Simulation summary

Within HSE06 on r2SCAN+rVV10 geometries, ZrO2 in the tetragonal P42/nmc structure with Gd replacing 6.25% of the cations, charge-balanced by vacancies on 1.56% of the O sites (Zr30Gd2O63 SQS supercell, one configuration, matched to the polar phase's (001) plane at -3% biaxial strain, own lowest-energy orientation) (remark: not checked against measurements; 4f levels left out) is found to have a highest filled level relative to the polar Pca21 film's (aligned at the anions) of -0.07 eV and a lowest empty level relative to the polar Pca21 film's (aligned at the anions) of 0.22 eV.

Si-alloyed polar Pca2₁ ZrO2 with Si on 6.25% of cation sites (Zr30Si2O64 SQS supercell, one configuration, matched to the polar phase's (111) plane at 0% biaxial strain, own lowest-energy orientation) was studied in HSE06 on r2SCAN+rVV10 geometries (remark: not checked against measurements), where its highest filled level relative to the polar Pca21 film's (aligned at the anions) equals 0.00 eV and its lowest empty level relative to the polar Pca21 film's (aligned at the anions) equals 0.00 eV.

Within HSE06 on r2SCAN+rVV10 geometries, tetragonal (P42/nmc) HfO2 doped with 6.25 at.% Ce (cation basis) (Hf30Ce2O64 SQS supercell, one configuration, matched to the polar phase's (111) plane at -3% biaxial strain, own lowest-energy orientation) (remark: not checked against measurements; the tetragonal cell is distorted, and is tetragonal only on average) is found to have a highest filled level relative to the polar Pca21 film's (aligned at the anions) of -0.14 eV and a lowest empty level relative to the polar Pca21 film's (aligned at the anions) of -0.28 eV.

Within HSE06 on r2SCAN+rVV10 geometries, vacancy-compensated Ca-doped HfO2 in the antipolar Pbca structure, 3.12% Ca on cation sites, 1.56% V_O on O sites (Hf31CaO63 SQS supercell, one configuration, matched to the polar phase's (001) plane at -2% biaxial strain, own lowest-energy orientation) (remark: not checked against measurements) is found to have a highest filled level relative to the polar Pca21 film's (aligned at the anions) of -0.13 eV and a lowest empty level relative to the polar Pca21 film's (aligned at the anions) of 0.14 eV.